DFT results

C₁₇H₁₅ClN₂O₅ (space group P1̄, #2) by r2SCAN+rVV10 => DOS effective mass m_d* of the conduction band 19 m0, conduction-band effective DOS at 300 K 2e+21 cm⁻³, energy distance from the lowest conduction band to the next 0.00 eV, m_h 2.8 m0, effective hole mass for density of states calculations 3.6 m0, effective density of states for holes at T = 300 K 1.7e+20 cm⁻³
Bi6SnTe10 (space group R-3m) by r2SCAN+rVV10 => DOS effective mass m_d* of the conduction band 0.25 m0, conduction-band effective DOS at 300 K 3.1e+18 cm⁻³, energy distance from the lowest conduction band to the next 0.07 eV, m_h 0.52 m0, effective hole mass for density of states calculations 0.51 m0, effective density of states for holes at T = 300 K 9.1e+18 cm⁻³
Ba₄TiAs₄ (space group P4̄3n, #218) by r2SCAN+rVV10 => DOS effective mass m_d* of the conduction band 1.9 m0, conduction-band effective DOS at 300 K 6.8e+19 cm⁻³, energy distance from the lowest conduction band to the next 0.00 eV, m_h 1.6 m0, effective hole mass for density of states calculations 3.6 m0, effective density of states for holes at T = 300 K 1.7e+20 cm⁻³
Ca₃Al₂P₄ (space group C2/c, #15) by DFT-r2SCAN => DOS effective mass m_d* of the conduction band 1.0 m0, conduction-band effective DOS at 300 K 2.6e+19 cm⁻³, energy distance from the lowest conduction band to the next 0.14 eV, m_h 0.44 m0, effective hole mass for density of states calculations 0.52 m0, effective density of states for holes at T = 300 K 9.3e+18 cm⁻³